Simulation summary

1. Ge3SiO8 (Cmmm): MACE-MPA-0 (machine-learned potential) energy relative to the ordered Immm structure -2.951 meV per atom